Computed values

- ZnHg2Te3 (Cc): r²SCAN+rVV10 modulus of elasticity in shear 17 GPa, Young's modulus E 44 GPa
- LaSb3O9 (Cmcm): r²SCAN+D4 magnetization M 0.00 μB per atom
- GeV3O9 (Cc): r²SCAN+U crystal density 3.24 g/cc, energy relative to the most stable decomposition products 56 meV per atom
- Cu2LaSi2 (I4/mmm): DFT (r2SCAN) volume per atom 17.0 Å³/atom
- Zn2NBr (Pna2_1): DFT (r2SCAN) modulus of elasticity in shear 24 GPa, Young's modulus E 63 GPa
- Ca2Cu2Si3 (Cmcm): DFT (r2SCAN) modulus of elasticity in shear 58 GPa, Young's modulus E 141 GPa
- In2TeSe (P-6m2): DFT (r2SCAN) volume per atom 34.0 Å³/atom
- Ni4ZrAs2 (P4_2/mnm), (201) slab: DFT (r2SCAN) E_surf 1.63 J/m²
- Mn3Tm2Ge5 (P4/mnc): DFT (r2SCAN) (remark: 4f moments left out) magnetization M 0.28 μB per atom
- Ti5Al2Sn (I4/mmm): DFT (r2SCAN) theoretical bandgap 0.00 eV
- Sn2RhMg (P4_2/mnm): DFT (r2SCAN) formation enthalpy -0.31 eV atom⁻¹
- Sn3Ca2O8 (C2/m), temperature: 300, mass of: Sn, mass: 47.9: Boltzmann equation in PET-MAD, on a structure that the potential relaxed and DFT didn't, with Sn's mass set to 47.9 off-diagonal share of the phonon thermal conductivity at 300 K (BTE, machine-learned force field, mass of one atomic species changed) 3.28 %, Γ_4ph/Γ_total of heat-carrying modes (300 K, MLIP-based BTE, modified mass for one element) 3.8 %, κ-weighted median phonon MFP at 300 K with mass substitution on one element (Boltzmann transport, ML force field) 48.2 nm, phonon BTE thermal conductivity in the a direction at 300 K from an ML potential with a modified mass for one atomic species 8.12 W/(m·K), κ_L along b at 300 K (BTE, MLIP, one element's mass modified) 12.88 W/(m·K), MLIP-based κ_ph parallel to c at 300 K from the Peierls–Boltzmann equation, with one element assigned a different atomic mass 12.71 W/(m·K)
- NbTiC2 (R-3m): DFT (r2SCAN) 1/α at 30.4 nm (TDDFT) 10.4 nm, 1/α at 58.4 nm (TDDFT) 6.2 nm, TDDFT reflectance at 30.4 nm 1.32 %, TDDFT reflectance at 58.4 nm 31.1 %
- Cd4CsP3 (P4/mmm): strained cells' levels (r²SCAN, without spin-orbit coupling) conduction-band deformation potential 5.8 eV
- Zn3Mg2Sr (P6/mmm): DFT (r2SCAN) magnetization M 0.00 μB per atom
- Ga4GeSb2Te (I-42m): r²SCAN+rVV10 Debye sound velocity 2.75 km s⁻¹, highest acoustic velocity v_max over all propagation directions 4.50 km s⁻¹, minimum sound velocity over all directions 2.08 km s⁻¹, acoustic impedance Z (polycrystal) 23.3 MRayl, amorphous limit of the lattice thermal conductivity at 300 K from the Cahill model 0.54 W/(m·K)
- Ni3Fe2(SeO3)6·2H2O (P-1): r²SCAN+U magnetization M 0.00 μB per atom
- CdBi4Se7 (P-3m1): r²SCAN+rVV10 magnetization M 0.00 μB per atom
- V2MgO5 (Cmcm): r²SCAN+rVV10 volume per atom 12.5 Å³/atom
- half-Heusler HfCoBi (F-43m): r²SCAN+rVV10 volume per atom 19.2 Å³/atom
- Bi2Ir (Pnnm): r²SCAN+rVV10 formation enthalpy -0.03 eV atom⁻¹
- La6UO12 (R-3): AMSET without the carriers' screening of phonons (r²SCAN's bands fitted to HSE06's, with spin-orbit coupling) AMSET electron drift mobility at T = 900 K 0.0 cm² V⁻¹ s⁻¹, maximum n-type power factor at 900 K (AMSET) 0.0 μW/(cm K²), thermoelectric power from AMSET for 10¹⁹ electrons/cm³ at 900 K -548 μV/K, peak n-type ZT at 900 K with an assumed lattice thermal conductivity 0.00, AMSET electron mobility along the second-best axis at 900 K 0.0 cm² V⁻¹ s⁻¹, polar optical phonon scattering rate of electrons in the pure crystal at 900 K 0.1 per ps
- MoTa2 (I4/mmm), (102) slab: DFT (r2SCAN) work function φ 4.34 eV
- Y2Ca2O5 (Cmce): Boltzmann equation in r²SCAN ratio of coherence conductivity κ_c to total lattice thermal conductivity κ_L at 300 K (BTE with the r2SCAN functional) 20.59 %, anisotropy factor κ_lat(max)/κ_lat(min) at T = 300 K from the BTE with the r2SCAN meta-GGA 1.24, minimum over directions of the lattice thermal conductivity κ_l at 300 K from r2SCAN Boltzmann transport 2.96 W/(m·K), average frequency-normalised phonon linewidth at 300 K (Boltzmann transport, r2SCAN) 3.52 %, r2SCAN direction-averaged lattice thermal conductivity κ_L at 300 K 3.37 W/(m·K)
- ZnSb2 (I4_122): Boltzmann equation in r²SCAN+rVV10 ratio of coherence conductivity κ_c to total lattice thermal conductivity κ_L at 300 K (BTE with the r2SCAN functional) 3.89 %, r2SCAN+vdW average phonon linewidth-to-frequency ratio at 300 K 2.4 %
- HfCaBr6 (P-31m): hybrid DFT (HSE06) theoretical bandgap 3.88 eV
- HfTi2C (Cmmm), (100) surface: DFT (r2SCAN) E_surf 1.98 J/m²
- AlCdSbTe (R3m): DFT (r2SCAN) bulk modulus B 47 GPa
- La5Sb4Te (Immm), (001) surface: r²SCAN+rVV10 work function φ 2.87 eV
- LiGeSbSe3 (P1), gap: G0W0, wavelength: 1550, height: 310: MPB, on r²SCAN+rVV10 with the gap of G₀W₀@r²SCAN smallest centre-to-centre separation of a waveguide pair at λ = 1550 nm 660 nm
- Al2Ca3O6 (R3c), (10-14) slab: DFT (r2SCAN) (remark: may be polar) E_surf 1.65 J/m²
- 2H-MoTe2 (P6_3/mmc): G₀W₀@r²SCAN (with r²SCAN's spin-orbit coupling added) smallest direct bandgap in single-shot GW (G₀W₀) with spin–orbit effects 1.21 eV, theoretical difference between the direct and fundamental band gaps (G0W0+SOC) 0.16 eV